r²SCAN gives orthorhombic cerium neptunium sulfide (CeNpS$_{3}$) (No. 62) an energy above hull of 5 meV/atom, a cohesive energy of 5.74 eV/atom and a density of 6.60 g/cm³. r²SCAN predicts that tetragonal Y$_{4}$CAsS$_{2}$ (No. 139) has an interband ε2 (0.5 eV) of 4.4, an interband ε2 (0.75 eV) of 2.3, an interband ε2 (1 eV) of 2.8, an interband ε2 (1.25 eV) of 4.8, an interband ε2 (1.5 eV) of 6.3 and an interband ε2 (2 eV) of 7.5. r2SCAN+rVV10 gives orthorhombic Ca$_{2}$Bi$_{3}$ intermetallic (No. 71) a states at the Fermi level of 0.48 per eV per atom. r2SCAN+rVV10 predicts that orthorhombic La$_{5}$Si$_{2}$Sb$_{2}$ (No. 64) has a mean Bader charge (La) of 1.31 e, a mean Bader charge (Si) of -1.63 e and a mean Bader charge (Sb) of -1.66 e. r2SCAN+rVV10 predicts that C4H10BClN2O (P-1) has an elastic constant (C44) of 8.7 GPa, an elastic constant (C55) of 5.8 GPa, an elastic constant (C66) of 9.1 GPa, an elastic constant (C14) of 1.5 GPa, an elastic constant (C15) of 2.8 GPa and an elastic constant (C16) of 1.3 GPa. r²SCAN gives PrMnSi2 (Cmcm) a bulk modulus of 84 GPa. r2SCAN+U gives monoclinic lanthanum copper manganese oxide (La$_{2}$CuMnO$_{6}$) (No. 12) an electrons per atom (filled shells, La 5d) of 1.1, a band centre from the valence band top (filled shells, La 5d) of -3.03 eV, an electrons per atom (filled shells, La 4f) of 0.2, a band centre from the valence band top (filled shells, La 4f) of -2.16 eV, an electrons per atom (filled shells, Cu 3d) of 9.1 and a band centre from the valence band top (filled shells, Cu 3d) of -3.78 eV. r2SCAN+U+rVV10 shifted to the HSE06 gap predicts that monoclinic indium titanium fluoride (In$_{2}$TiF$_{6}$) (No. 12) has a refractive index at 589 nm (along b) of 2.00, a refractive index at 589 nm (at 47° from c) of 2.09 and a refractive index at 589 nm (at 26° from a) of 2.45. r²SCAN gives BaAg2BSe4 (I-42m) a field gradient Vzz (B) of 0.21 ×10²¹ V/m², a field gradient's asymmetry (B) of 0.00, a quadrupole coupling size (B) of 0.207 MHz, a highest NQR line (B) of 0.104 MHz, a field gradient Vzz (Se) of -25.8 ×10²¹ V/m² and a field gradient's asymmetry (Se) of 0.21. r²SCAN gives monoclinic Ag$_{2}$Au$_{2}$Zn$_{5}$ intermetallic (No. 12) a formation energy of -0.08 eV/atom. r²SCAN predicts that orthorhombic VMo$_{3}$Cr$_{4}$ intermetallic (No. 47) has a volume of 13.4 Å³/atom. r²SCAN gives cubic GdMgZn$_{2}$ intermetallic (No. 225) a wavelength (dip in reflectance) of 390 nm and a reflectance (dip in reflectance) of 46 %. r2SCAN+U gives Na3Cr3SnO8 (R-3m) a formation energy of -2.17 eV/atom. r²SCAN gives monoclinic bismuth titanium selenide (BiTiSe$_{2}$) (No. 15) a calculated band gap of 0.00 eV. r²SCAN gives Ca2RhPtZn (Imm2) a field gradient Vzz (Ca) of -2.90 ×10²¹ V/m², a field gradient's asymmetry (Ca) of 0.74, a quadrupole coupling size (Ca) of 2.86 MHz, a highest NQR line (Ca) of 0.577 MHz, a field gradient Vzz (Rh) of -12.6 ×10²¹ V/m² and a field gradient's asymmetry (Rh) of 0.46. r²SCAN gives cubic potassium zinc palladium fluoride (K$_{4}$Zn$_{3}$PdF$_{12}$) (No. 229) a largest spin moment within a sphere of 1.39 μB. r²SCAN gives rhombohedral potassium lanthanum indium oxide (K$_{4}$La$_{3}$InO$_{8}$) (No. 166) a volume of 17.6 Å³/atom. r²SCAN gives tetragonal Hf$_{2}$Zn intermetallic (No. 140) a volume of 19.2 Å³/atom. r²SCAN gives orthorhombic Sc$_{2}$TiRh$_{3}$ intermetallic (No. 65) a nearest neighbours (Ti–Rh) of 2.65 Å and a nearest neighbours (Sc–Rh) of 2.74 Å. r²SCAN gives HfPt2Zn (I4/mmm) a resistivity times mean free path along worst axis of 84.8 ×10⁻¹⁶ Ω m². r2SCAN+rVV10 predicts that monoclinic AgVP$_{2}$S$_{6}$ (No. 13) has a field gradient Vzz (P) of 2.70 ×10²¹ V/m² and a field gradient's asymmetry (P) of 0.88. r²SCAN predicts that rhombohedral CoPt$_{3}$ intermetallic (No. 166) has a mean Bader basin volume (Co) of 10.4 Å³ and a mean Bader basin volume (Pt) of 15.8 Å³. r2SCAN+U gives tetragonal sodium bismuth copper oxide (NaBiCu$_{2}$O$_{4}$) (No. 129) a net magnetic moment of 0.00 μB/atom. r²SCAN predicts that cubic TiVPtZn intermetallic (No. 216) has a volume of 14.7 Å³/atom.